Crystal; Symmetry; Functional; Result; expt.
Ag16PbMg7O32 (silver lead magnesium oxide); I-4, no. 82; r2SCAN meta-GGA; "density ρ 6.68 g/cc; formation energy with respect to competing phases 89 meV per atom; cohesive energy Ec 3.50 eV atom⁻¹; electronic density of states at the Fermi level N(EF) 0.26 per eV per atom"; -
RuPt8 intermetallic; I4/mmm, no. 139; r2SCAN meta-GGA; "density ρ 20.09 g/cc; formation energy with respect to competing phases -1 meV per atom; cohesive energy Ec 5.76 eV atom⁻¹; electronic density of states at the Fermi level N(EF) 0.92 per eV per atom"; -
AlTe (aluminum telluride); P63/mmc, no. 194; optB86b-vdW; "density ρ 4.09 g/cc; formation energy with respect to competing phases -9 meV per atom"; -
InS; P63/mmc; optB86b-vdW; "density ρ 4.58 g/cc; formation energy with respect to competing phases 19 meV per atom"; InS (orthorhombic, Pnnm): density 5.2 g/cm³ (298 K)
HfZnAl; Imma; r2SCAN meta-GGA; "density ρ 9.07 g/cc; formation energy with respect to competing phases -6 meV per atom; cohesive energy Ec 4.24 eV atom⁻¹; electronic density of states at the Fermi level N(EF) 0.51 per eV per atom"; -
HfTa2C3 (hafnium tantalum carbide); Immm, no. 71; r2SCAN meta-GGA; "density ρ 13.87 g/cc; formation energy with respect to competing phases 4 meV per atom; cohesive energy Ec 8.36 eV atom⁻¹; electronic density of states at the Fermi level N(EF) 0.26 per eV per atom"; -
Zr10Al3Sb3; P-62m; r2SCAN meta-GGA; "density ρ 6.50 g/cc; formation energy with respect to competing phases 29 meV per atom; cohesive energy Ec 5.36 eV atom⁻¹; electronic density of states at the Fermi level N(EF) 0.46 per eV per atom"; -
Zr3N2 (zirconium nitride); Immm, no. 71; r²SCAN+rVV10; "density ρ 6.88 g/cc; cohesive energy Ec 7.17 eV atom⁻¹; electronic density of states at the Fermi level N(EF) 0.39 per eV per atom"; -
Tl3YS3 (thallium yttrium sulfide); P21/m, no. 11; r²SCAN+rVV10; "density ρ 6.67 g/cc; formation energy with respect to competing phases -6 meV per atom; cohesive energy Ec 4.13 eV atom⁻¹"; -
WPd3; Pmmm; r2SCAN meta-GGA; "density ρ 14.04 g/cc; cohesive energy Ec 5.09 eV atom⁻¹; electronic density of states at the Fermi level N(EF) 0.689 per eV per atom"; -
CuZnZrTe3; C2/m; r²SCAN+rVV10; "density ρ 6.23 g/cc; formation energy with respect to competing phases 166 meV per atom; cohesive energy Ec 3.76 eV atom⁻¹; electronic density of states at the Fermi level N(EF) 0.20 per eV per atom"; -
Zr2As3Se; P4mm, no. 99; r2SCAN meta-GGA; "density ρ 6.90 g/cc; formation energy with respect to competing phases 37 meV per atom; cohesive energy Ec 4.83 eV atom⁻¹; electronic density of states at the Fermi level N(EF) 0.20 per eV per atom"; -
Lu2Ni2Al intermetallic; Immm, no. 71; DFT (PBEsol); "density ρ 9.58 g/cc; electronic density of states at the Fermi level N(EF) 0.58 per eV per atom"; -
BiIn11W12O48; Cmmm; r²SCAN+U; "density ρ 8.37 g/cc; formation energy with respect to competing phases 16 meV per atom"; -
In15PdSe16S8; P1, no. 1; r²SCAN+rVV10; "density ρ 4.33 g/cc; formation energy with respect to competing phases 129 meV per atom; cohesive energy Ec 3.36 eV atom⁻¹"; -
Na2GeSe3; P21/c; r²SCAN+rVV10; "density ρ 3.80 g/cc; formation energy with respect to competing phases -7 meV per atom; cohesive energy Ec 3.30 eV atom⁻¹"; Na2GeSe3 (monoclinic, second modification): density 3.76 g/cm³ (experimental density)